Computed values

reaction Zr(N(CH3)2)2* + H* → Zr(N(CH3)2)* + HN(CH3)2* on Si-terminated ZrSi2(021) (axes c < a < b)
functional: rev-vdW-DF2
remark: this method puts whole depositions too far uphill
ΔE of reaction with adsorbates at infinite separation: 0.49 eV

SiHMe3 adsorbed on amorphous SiO2 with 4.1 Si-CH3 per nm², undissociated, 0.69 molecules/nm²
functional: RPBE-D3//r2SCAN+rVV10
remark: not checked against measurements; one small patch, and a learned potential made the glass
adsorption energy, negative when adsorption is favourable: -0.46 eV

an isolated pair of neutral He and In atoms, lowest electronic state found, relative to the separate atoms
functional: scalar-relativistic CCSD(T)
remark: not checked against measurements
potential energy of interaction with the atoms 0.07 Å apart: 11401.3 eV
potential energy of interaction with the atoms 0.1 Å apart: 6611.3 eV
potential energy of interaction with the atoms 0.125 Å apart: 4561.6 eV
potential energy of interaction with the atoms 0.15 Å apart: 3317.9 eV
potential energy of interaction with the atoms 0.2 Å apart: 1970.2 eV
potential energy of interaction with the atoms 0.25 Å apart: 1280.3 eV

second transition state in the aqueous cleavage of the Ge-O bond of Ge(OH)3-OSiH3 (a cluster model of SiGe's oxide) by NH3, 3 further explicit waters, etchant at 1 mol/L, associative path; at this point: Ge-O forms
functional: B3LYP-D4/C-PCM
Ge–O_LG distance (LG: leaving group): 1.818 Å
unsigned wavenumber of the imaginary mode: 72 cm⁻¹
length of the partially formed Ge-O bond: 2.780 Å
bond angle between the attacking and departing groups: 170 deg

the reaction Ru(cymene)(chd)(g) + CH3OH(g) + 33/2 O2(g) → Ru(s) + 17 CO2(g) + 13 H2(g), chd: 1,3-cyclohexadiene, cymene: p-cymene
functional: rev-vdW-DF2
remark: this method missed its lab check, putting depositions too far uphill
reaction energy (electronic): -63.37 eV
reaction free energy ΔG(T = 200 °C, p<sub>i</sub> = 1 bar for each gas): -71.61 eV
reaction free energy ΔG(T = 300 °C, p<sub>i</sub> = 1 bar for each gas): -72.91 eV
reaction free energy ΔG(T = 400 °C, p<sub>i</sub> = 1 bar for each gas): -74.26 eV

2H-MoSe2 in P63/mmc, Ge on Se's site
functional: hybrid DFT (HSE06)
zero-phonon line energy E<sub>ZPL</sub> for capture of an electron by the defect with charge 0: 0.90 eV
structural relaxation energy after a defect of charge 0 captures an electron: 0.22 eV
⟨ħω⟩ (e⁻ capture, initial q = 0): 25 meV
lower limit on the Huang–Rhys factor for electron capture by a center of charge 0: 9.1
classical energy barrier to non-radiative electron capture by the defect in charge state 0: 0.51 eV
emission peak energy for radiative electron capture in charge state 0: 0.67 eV

a free-standing (101) film of 5 cation layers cut from tetragonal (P42/nmc) ZrO2, indexed on a 3.6 × 3.6 × 5.2 Å cell, with 3 HCl taken up on each face per 45 Å² cell
functional: r2SCAN on r2SCAN+rVV10 geometries
remark: not checked against measurements; sensitive to the arrangement of H
absolute difference in E<sub>vac</sub> between the top and bottom surfaces: 0.00 eV

monoclinic (P21/c) ZrO2 with Gd on 6.25% of the cation sites, Sc on 6.25% of the cation sites and compensating vacancies on 3.12% of the O sites, stress-free, one quasi-random Zr28Gd2Sc2O62 cell
functional: DFT (PBEsol)
remark: not checked against measurements
shortest pseudocubic lattice parameter: 5.168 Å
length of the middle pseudocubic axis: 5.203 Å
largest pseudocubic lattice parameter: 5.312 Å

HfO<sub>2</sub> in the tetragonal P42/nmc phase with 9.38% silicon substitution on the cation sublattice, σ = 0, single SQS configuration, Hf<sub>29</sub>Si<sub>3</sub>O<sub>64</sub>
functional: HSE06 on r2SCAN+rVV10 geometries
remark: not checked against measurements; the polar phase is strongly distorted; the tetragonal cell is distorted, and is tetragonal only on average
HOMO energy relative to the polar Pca2_1 phase, anion-aligned: -0.08 eV
CBO with respect to the polar Pca21 phase, aligned at the anions: -0.08 eV

amorphous InGaZnO<sub>4</sub>, O atom (neighbours Zn at 2.10 Å (which has 4 O), In at 2.11 Å (4 O), In at 2.28 Å (5 O), In at 2.42 Å (5 O); 2.45 Å from the defect) at an O vacancy (charge 0; the missing O was bonded to 3 In; nearest metals In at 1.7 Å, In at 1.8 Å, In at 2.1 Å, Zn at 3.1 Å and In at 3.2 Å)
functional: LAK ΔSCF on r2SCAN geometries
remark: not checked against measurements; a learned potential made the glass
XPS chemical shift ΔE<sub>b</sub> of the O 1s level relative to its mean in the defect-free film: -0.87 eV

amorphous Ta<sub>2</sub>O<sub>5</sub> surface bearing 4.7 OH groups per nm², reaction O-H* + Ru(dmpd)2 → O-Ru(dmpd)* + Hdmpd (Ru(dmpd)2 = bis(2,4-dimethylpentadienyl)ruthenium), A = 1.27 nm² per cell
functional: optB88-vdW//r2SCAN+rVV10
remark: not checked against measurements; one patch of a glass that a learned potential made; the slab has a lower form
ΔE, separated reactants → separated products: -0.04 eV

amorphous In-Zn oxide (In:Zn = 1:2), Zn atom (with a share of the trapped electrons; neighbours O at 1.95, 1.96 and 2.07 Å; nearest metal In at 2.58 Å; 3.04 Å from the defect) at interstitial H (charge -1; as a hydroxyl; nearest metals Zn at 2.3 Å, Zn at 2.4 Å, Zn at 2.5 Å, In at 2.8 Å and Zn at 3.0 Å)
functional: LAK on r2SCAN geometries
remark: such values missed their lab check; a learned potential made the glass; metals trap two of the electrons, and in HSE06 such forms are almost never as stable as charge +1
⁶⁷Zn NMR quadrupolar coupling parameter C_Q: 15.6 MHz
electric field gradient asymmetry parameter: 0.57

gas-phase dissociative ionization e⁻ + SiMe3(O2CH) → SiMe3⁺ + O2CH + 2 e⁻
functional: PBE0-D3(BJ)//ωB97X-D3(BJ)
remark: not checked against measurements
thermochemical threshold E<sub>th</sub>(0 K): 11.33 eV

β-Si<sub>3</sub>N<sub>4</sub>(0001) at surface densities of 6.0 Cl nm⁻² and 6.0 NH nm⁻², etch step (*N)2(*NH)SiCl + HCl(g) → (*N)2SiCl2···*NH2 (HCl adding across the Si-N back bond (to *NH)), simulation cell of 1.50 nm²
functional: r2SCAN+rVV10
Si-Cl distance at the transition state (a bond that the reaction forms): 2.62 Å
N-H distance at the transition state (a bond that the reaction forms): 1.05 Å
scissile Cl–H bond length in the transition structure: 2.06 Å

gas-phase dissociative ionization e⁻ + 4-MeC6H4NH2 → C7H8N (SMILES Cc1ccc([NH])cc1) + H⁺ + 2 e⁻, parent molecule: 4-methylaniline
functional: ωB97M-V//ωB97X-D3(BJ)
thermochemical threshold E<sub>th</sub>(0 K): 17.28 eV

bare TiN(100), WF6 adsorbed on a full inhibitor layer of acetylacetone (enol) (bound by Hacac → C5H7O2* + ½ H2; 3.4 per nm²), less one molecule per cell,, 1.78 nm² cell, gas at 10 Pa
functional: transition-state theory on r2SCAN+rVV10
remark: not checked against measurements; it binds more strongly between the inhibitors; its electronic state is in doubt; the adsorbed precursor is ionized, so this holds only at about one per cell; with estimated vibrations
common logarithm of the fraction of sites occupied by the intact molecule at equilibrium at 400 °C, disregarding reactions: -3.1

3C-silicon carbide, W<sub>Si</sub> defect, defects of charge +2 at 1 × 10²⁰ cm⁻³, no scattering by free electrons or holes
functional: r2SCAN + T-matrix and Boltzmann transport
remark: this method missed its lab check on dopants that give free carriers; the defect's scattering is probably a little low
⟨τ<sub>ph</sub>-def⁻¹⟩ at 2 THz: 3.4 ns⁻¹
⟨τ<sub>ph</sub>-def⁻¹⟩ at 3 THz: 43 ns⁻¹
⟨τ<sub>ph</sub>-def⁻¹⟩ at 4 THz: 680 ns⁻¹
⟨τ<sub>ph</sub>-def⁻¹⟩ at 6 THz: 150 ns⁻¹
⟨τ<sub>ph</sub>-def⁻¹⟩ at 8 THz: 96 ns⁻¹
⟨τ<sub>ph</sub>-def⁻¹⟩ at 12 THz: 96 ns⁻¹

near-interface interstitial H atom in the Al<sub>2</sub>O<sub>3</sub>-on-Al<sub>0.25</sub>Ga<sub>0.75</sub>N(0001) stack, a-Al<sub>2</sub>O<sub>3</sub>/Al<sub>0.25</sub>Ga<sub>0.75</sub>N(0001) (Ga face) interface 1, 2.4 Å into the a-Al<sub>2</sub>O<sub>3</sub>, 1 O bonded at q = +1, 3 Al bonded at q = -1
functional: TASK
remark: one site in one model; one charge is only metastable; its depth differs with its charge; the same calculation in HSE06 missed its lab check
ε(+1/0) − E<sub>VBM</sub>, Al<sub>0.25</sub>Ga<sub>0.75</sub>N: 4.33 eV

amorphous Ga-Zn oxide (Ga:Zn = 1:2), O atom (neighbours Ga at 1.87 Å (which has 4 O), Ga at 1.89 Å (4 O), Zn at 2.01 Å (3 O); 2.61 Å from the defect) at an O vacancy (charge +1; the missing O was bonded to 4 Zn; nearest metals Zn at 1.8 Å, Zn at 2.4 Å, Zn at 2.5 Å, Zn at 2.5 Å and Ga at 3.2 Å)
functional: HSE06 on r2SCAN geometries
remark: not checked against measurements; a learned potential made the glass; this form is never the stable one in HSE06
isotropic component of the ¹⁷O hyperfine tensor: -82.6 MHz
smallest-magnitude principal value of the ¹⁷O hyperfine tensor: -75.0 MHz
¹⁷O hyperfine coupling A<sub>yy</sub> (intermediate-magnitude principal value): -75.3 MHz
¹⁷O hyperfine coupling A<sub>zz</sub> (largest-magnitude principal value): -97.5 MHz

ordered Ge<sub>0.25</sub>Si<sub>0.75</sub> in P-4m2, Au<sub>Si</sub> defect, ordered alloy, 2g site coordinated by 2 Si and 2 Ge (mean distance 2.38 Å), growth conditions minimizing the formation energy, μ_Au = -0.02 eV and μ_Si = 0 eV referenced to the elemental phases
functional: r2SCAN with HSE06 band edges
remark: the defect may not keep this charge in a larger cell; not checked against measurements
defect formation energy at the valence band maximum (q = -2): 3.80 eV

dissociative electron attachment to gas-phase TaBr<sub>5</sub> yielding Br⁻ and TaBr<sub>4</sub>
functional: r2SCAN-D4//ωB97X-D3(BJ)
remark: not checked against measurements
thermochemical threshold E<sub>th</sub>(0 K): -0.33 eV

the gas-phase reaction Ir(MeCp)(C2H4)2 + H2 → IrH(C2H4)2 + MeCpH
functional: CCSD(T)//PBE0-D3(BJ)
remark: not checked against measurements
298 K reaction enthalpy: 199.5 kJ mol⁻¹

Sc-doped wurtzite GaN with Sc on 41.7% of cation sites, film orientation (0001), +2% biaxial strain, single quasi-random Ga<sub>28</sub>Sc<sub>20</sub>N<sub>48</sub> supercell, mono-domain
functional: DFT-LDA
remark: not checked against measurements
stiffness matrix element C11: 267 GPa
stiffness matrix element C12: 142 GPa
stiffness matrix element C13: 128 GPa
stiffness matrix element C33: 146 GPa
stiffness matrix element C44: 87 GPa

alpha-quartz GeO2 in P3121, S on O's site
functional: hybrid DFT (HSE06)
remark: this charge state isn't settled
d<sub>min</sub>(S–O), q = +4: 1.66 Å
off-center distance of the S dopant, charge state +4: 2.18 Å
d<sub>min</sub>(S–Ge), q = +1: 2.27 Å
off-center distance of the S dopant, charge state +1: 0.63 Å
d<sub>min</sub>(S–Ge), q = 0: 2.15 Å
off-center distance of the S dopant, charge state 0: 0.58 Å

the reaction CH3C(O)NCH2* + O* → CH3C(O)NCH* + OH* on Cu(111)
functional: RPBE//rev-vdW-DF2
remark: not checked against measurements
ΔE of reaction with adsorbates at infinite separation: 0.23 eV

Si-terminated hexagonal MoSi<sub>2</sub>(10-11) with an adsorbed layer of CH<sub>3</sub>O, in-plane cell area 1.07 nm²
functional: rev-vdW-DF2
remark: the surface itself rearranges; may be far too high, as forms that rebuild the surface were set aside
electron work function at a surface coverage of 11.2 nm⁻²: 2.29 eV
mean net charge per adsorbate from Bader analysis, coverage 11.2 per nm²: -0.84 e
electron work function at a surface coverage of 12.2 nm⁻²: 2.22 eV
mean net charge per adsorbate from Bader analysis, coverage 12.2 per nm²: -0.85 e
electron work function at a surface coverage of 14.1 nm⁻²: 2.09 eV
mean net charge per adsorbate from Bader analysis, coverage 14.1 per nm²: -0.84 e

gas-phase SiH<sub>3</sub>⁺ formation via e⁻ + B(SiH<sub>3</sub>)<sub>2</sub> → B(SiH<sub>3</sub>) + SiH<sub>3</sub>⁺ + 2e⁻
functional: PBE0-D3(BJ)//ωB97X-D3(BJ)
remark: not checked against measurements; a structure keeps a stray imaginary mode
thermochemical threshold E<sub>th</sub>(0 K): 11.75 eV

an extra Cs atom in amorphous Si3N4, charge +1, mean over cells' lowest sites
functional: DFT (r2SCAN)
remark: a learned potential made the glass; the guest binds to a flaw of the glass in some cells
electrons lost by Cs according to Bader charge analysis: 0.76 e
total magnetisation: 0 μB

cobalt disilicide in Fm-3m, free-standing 1.13 nm thick (110) film, 6-monolayer film, J ∥ [001], 300 K
functional: DFT (r2SCAN)
remark: not checked against measurements
ballistic conductance per width G/W at -0.2 eV relative to the Fermi level: 6.11 G₀/nm
ballistic conductance per width G/W at -0.1 eV relative to the Fermi level: 4.88 G₀/nm
ballistic conductance per width G/W at +0.1 eV relative to the Fermi level: 7.10 G₀/nm
ballistic conductance per width G/W at +0.2 eV relative to the Fermi level: 7.96 G₀/nm

crystalline Mo(C<sub>6</sub>H<sub>6</sub>)(CO)<sub>3</sub>, P21/m phase, molecular solid, 2 formula units in each primitive cell
functional: PBE0-D4//rev-vdW-DF2
remark: the same calculation in rev-vdW-DF2 missed its lab check on differences between like compounds; melting and decomposition are ignored; this method overstates metal-organics' vapor pressures, on average over tenfold; a very soft mode may overstate the entropy and pressure
base-10 logarithm of the vapor pressure in Pa at 25 °C: -1.8
base-10 logarithm of the vapor pressure in Pa at 75 °C: 0.7
base-10 logarithm of the vapor pressure in Pa at 125 °C: 2.5
base-10 logarithm of the vapor pressure in Pa at 175 °C: 3.9
temperature at which the vapour pressure of the solid reaches 1 Torr: 386 K

gaseous Zn(dmae), name: (2-dimethylaminoethoxo)zinc
functional: r2SCAN-D4//ωB97X-D3(BJ)
remark: not checked against measurements
VIE: 7.01 eV
vertical electron affinity EA_v: 0.64 eV
adiabatic electron affinity (rearranged anion): 1.15 eV
vertical detachment energy of the isomerized anion: 1.99 eV

CO adsorption on Si<sub>0.5</sub>Ge<sub>0.5</sub>(100), each dimer OH-terminated at Si and H-terminated at Ge, in an alternating (zigzag) arrangement along the row, undissociated, 0.82 molecules/nm²
functional: r2SCAN+rVV10
remark: one random arrangement of the alloy; at best metastable, as a reacted form is lower in r2SCAN+rVV10
nearest nonbonded approach of adsorbate C to surface H: 2.15 Å
largest change in C-O bond length on adsorption: -0.002 Å